An In atom (bonded to 5 O; to 6 O without the defect; 2.62 Å from the defect) at an O vacancy with one H 2.6 Å away (charge -1; as H on metal; the missing O was bonded to 4 In; the metals nearest to the vacant site are In at 1.8 Å, In at 2.1 Å, In at 2.3 Å, In at 3.0 Å and In at 3.9 Å) in non-crystalline In2O3 was studied in LAK on r²SCAN geometries (remark: such values missed their lab check, which had only other elements; a learned potential made the glass; it may ionize in a larger cell; metals trap two of the electrons, and in HSE06 such forms are almost never as stable as charge +1), where its quadrupole coupling constant C_Q of ¹¹⁵In equals 288 MHz.

Within LAK on r²SCAN geometries, an In atom (bonded to 5 O; 2.92 Å from the defect) at an O vacancy holding two H (charge 0; as two H on metals; the missing O was bonded to 3 In and 1 Ga; nearest metals In at 2.1 Å, Ga at 2.2 Å, In at 2.4 Å, In at 2.4 Å and Ga at 3.7 Å) in non-crystalline In–Ga–Zn oxide with [In]:[Ga]:[Zn] = 3:2:1 (remark: such values missed their lab check, which had only other elements; a learned potential made the glass; the sign means little, as η is near 1) is found to have a quadrupole coupling constant C_Q of ¹¹⁵In of 188 MHz.

An In atom (bonded to 5 O at 2.04 to 2.45 Å) in a-In-Ga-O (cation ratio In:Ga = 2:1) (pristine structure from quench run 6) was studied in HSE06 on r²SCAN geometries (remark: such values missed their lab check, which had only other elements; a learned potential made the glass), where its quadrupole coupling constant C_Q of ¹¹⁵In equals 219 MHz.

Within r²SCAN, an In atom (bonded to 5 O; 2.90 Å from the defect) at interstitial H (charge +1; as a hydroxyl; nearest metals In at 2.6 Å, Ga at 2.6 Å, Ga at 2.7 Å, In at 2.9 Å and In at 2.9 Å) in amorphous In-Ga oxide (In:Ga = 3:1) (remark: such values missed their lab check, which had only other elements; a learned potential made the glass) is found to have a quadrupole coupling constant C_Q of ¹¹⁵In of -100 MHz and a ηQ of 0.39.